Simulation summary

compound	space group	method	result
NpO6TlV	C2	r²SCAN shifted to the HSE06 gap	principal refractive index at 589 nm (axis inclined 30° to c) 1.87; real part of the refractive index for E ∥ b at 589 nm 2.02; refractive index at 589 nm for light polarized at 36° to a 2.03
FFeNa2O4P	Pbcn	r²SCAN+U	spin splitting between the valence band edges 1.25 eV; energy separation between the spin-up and spin-down conduction band minima 0.15 eV
Al3In2RhY3	P-62m	DFT (r2SCAN)	4d orbital population per Y atom (occupied states) 2.0; EF-referenced center of mass of the occupied Y 4d partial DOS -1.92 eV; 4d orbital population per Rh atom (occupied states) 8.4; EF-referenced center of mass of the occupied Rh 4d partial DOS -2.44 eV; 5s orbital population per In atom (occupied states) 1.1; EF-referenced center of mass of the occupied In 5s partial DOS -5.92 eV
In4Sc5Y	P4/mmm	DFT (r2SCAN)	orbital-resolved DOS at EF for Y 4d (eV⁻¹ per Y atom) 0.68; orbital-resolved DOS at EF for Sc 3d (eV⁻¹ per Sc atom) 0.77; orbital-resolved DOS at EF for In 5s (eV⁻¹ per In atom) 0.022; orbital-resolved DOS at EF for In 5p (eV⁻¹ per In atom) 0.18
Cu2MnTe4	Imma	DFT (r2SCAN)	nearest-neighbour bond length d(Cu–Te) 2.53 Å; nearest-neighbour bond length d(Mn–Te) 2.72 Å
F6MgRbTl	Imma	DFT (r2SCAN)	non-SOC r2SCAN band gap 3.70 eV
Hf2Zr3TiN6	C2/m	DFT (r2SCAN)	imaginary part of the dielectric constant due to interband transitions at 0.5 eV 75; imaginary part of the dielectric constant due to interband transitions at 0.75 eV 19; imaginary part of the dielectric constant due to interband transitions at 1 eV 8.5; imaginary part of the dielectric constant due to interband transitions at 1.25 eV 5.0; imaginary part of the dielectric constant due to interband transitions at 1.5 eV 3.5; imaginary part of the dielectric constant due to interband transitions at 2 eV 2.3
AgCoF4	C2/m	r²SCAN+U shifted to the HSE06 gap	static refractive index n(0) 1.83; electronic dielectric constant 3.33; refractive index n (λ = 589 nm) 2.22; long-wavelength refractive-index anisotropy 0.179; optical birefringence at 589 nm 0.593; direct absorption edge (α = 1 μm⁻¹) 2.20 eV
HgI8In2	C2/m	r²SCAN+rVV10	mean Hg Bader volume 23.3 Å³; mean In Bader volume 21.5 Å³; mean I Bader volume 48.9 Å³
Mg4In2Bi	Cmcm	DFT (r2SCAN)	CIELAB lightness 87; a* coordinate in CIELAB color space 1; colour coordinate b* -2; metric chroma C*ab 2
Ga2SSeTe	Cc	hybrid DFT (HSE06)	calculated direct band gap 1.14 eV; calculated electronic band gap Eg with SOC included 1.09 eV; calculated Eg^dir (with SOC) 1.12 eV
C2GeSbSc4	P-6m2	DFT (r2SCAN)	modulus of rigidity (G) 69.4 GPa; Young's modulus 171 GPa; Poisson's ratio ν 0.23; density 4.77 g/cm3; hydrostatic bulk modulus 108 GPa; universal elastic anisotropy (AU) 0.03
InSnTe2	R-3m	r²SCAN+rVV10	Re(ε) at 633 nm 13; dielectric loss factor ε″ at 633 nm wavelength 47
Al4MnNi15	P4/mmm	DFT (r2SCAN)	mean Mn Bader volume 10.0 Å³; mean Ni Bader volume 12.7 Å³; mean Al Bader volume 5.0 Å³
Fe4P4Ti3	Immm	DFT (r2SCAN)	logarithmic derivative of the magnetic moment with respect to volume 8.02; hydrostatic bulk modulus 159 GPa
Ba2CrSe6Ta	C2/m	r²SCAN+rVV10	splitting between the top valence band and the next same-spin band 0.03 eV